First-principles data

HSE06 hybrid DFT predicts that Zr substituting for Nb in B-Nb2O5 [C2/c] (1 in 8) has a calculated largest eigenvalue gap in the neighborhood of the Fermi level of 2.276 eV, a calculated ε(lowest unoccupied) − ε(highest occupied) of 2.024 eV, a total spin magnetic moment of the cell of 1 Bohr magnetons and a largest single-site spin moment (m_max) of 0.772 Bohr magnetons. In experiments on undoped Nb2O5 (phase not stated), the band gap is 3.4 eV (approximate).
HSEsol gives hexagonal-diamond Ge a calculated largest eigenvalue gap in the neighborhood of the Fermi level of 0.377 eV and a calculated ε(lowest unoccupied) − ε(highest occupied) of 0.377 eV.